| formula | symmetry | case | functional | result |
|---|---|---|---|---|
| B2 TiRu | Pm3̄m, cubic | Mn on the Ti site, 25% Mn substitution | DFT (PBEsol) | density of states within about 0.4 eV of the Fermi level 0.457 states/eV per atom; spin polarisation near the Fermi level 39.60 %; net spin moment of the cell 3.251 μB; largest spin moment on one atom 3.067 μB |
| RuRh₂Pt₆ | C2/m, monoclinic | neutral Ru vacancy, 36-atom host supercell | HSE06 hybrid DFT | density of states within about 0.4 eV of the Fermi level 1.021 states/eV per atom |
| InGa4PSb4 | R3m | - | r2SCAN meta-GGA | density of states within about 0.4 eV of the Fermi level 0.050 states/eV per atom |
| Ag3Al4 | R3 | neutral Al-on-Ag antisite, 28-atom cell | r2SCAN meta-GGA | density of states within about 0.4 eV of the Fermi level 0.323 states/eV per atom |
| ordered FeGe₀.₅Si₀.₅ | P4/mmm, tetragonal | - | HSE06 hybrid DFT | density of states within about 0.4 eV of the Fermi level 0.100 states/eV per atom |
| Rh₃CuAl₄ | Pmmm, orthorhombic | neutral Al vacancy (next to 4 Cu and 4 Rh), 32-atom host supercell | DFT-LDA | density of states within about 0.4 eV of the Fermi level 0.400 states/eV per atom |
| Zr₈OsRu | P1̄, triclinic | - | DFT-LDA | density of states within about 0.4 eV of the Fermi level 1.116 states/eV per atom |
| TiCuSn₄ | P4/mcc, tetragonal | Nb on the Ti site, site fraction 1/4 | r2SCAN meta-GGA | density of states within about 0.4 eV of the Fermi level 0.565 states/eV per atom |